First-principles data

crystal, space group, system, theory, remark, result
ordered Hg0.2Zn0.8S, I-4, -, r2SCAN meta-GGA, -, volume per atom 20.7 Å³ per atom
AuCsS3, C2/c, -, HSE06 hybrid DFT, -, average distance from the Cs site to its 5 nearest neighbors 3.656 angstrom
ordered InP0.8Sb0.2, Cm, "under uniaxial strain of +3% in the [100] direction, other dimensions fixed", DFT (PBEsol), -, energy relative to the unstrained structure 8.008 meV per atom; uniaxial stress σ (positive in tension) 3.126 GPa
PbHgS2, Pmc21, -, GW (G₀W₀@PBEsol), -, calculated electronic band gap 1.68 eV
BaCsF3, R3c, -, evGW0@PBEsol, -, calculated electronic band gap 9.20 eV
CaGeRh3Si, P-6m2, -, HSE06 hybrid DFT, -, single-crystal elastic constant C44 92.39 GPa; Poisson's ratio (Voigt–Reuss–Hill average) 0.270; longitudinal sound velocity vl (polycrystalline) 6.042 km s⁻¹; polycrystalline transverse sound velocity 3.393 km s⁻¹; θD^el 441.5 K
SeTi, P-6m2, -, GFN1-xTB (tight binding), -, min. optical phonon freq. at Γ (imag. as negative) 192.6 1/cm
Sc3Hf, Immm, -, vdW-DF-C09, -, DOS near EF (about ±0.4 eV) 1.578 states/eV per atom
PYZr, Fmmm, -, MACE-MPA-0 (machine-learned potential), -, volume per atom 20.6 Å³ per atom
CuGaO4Sn2, C2/m, "under uniaxial strain of +3% in the [001] direction, other dimensions fixed", HSE12s, without LO-TO splitting, maximum zone-center phonon frequency (no LO-TO splitting) 646 1/cm
AgCa2, I4/mcm, -, PET-OMat-S (machine-learned potential), -, single-crystal elastic constant C44 11.77 GPa; Poisson's ratio (Voigt–Reuss–Hill average) 0.302; longitudinal sound velocity vl (polycrystalline) 3.736 km s⁻¹; polycrystalline transverse sound velocity 1.992 km s⁻¹; θD^el 210.0 K
ZnGaAsS, R3m, -, GLLB-SC, -, calculated electronic band gap 1.74 eV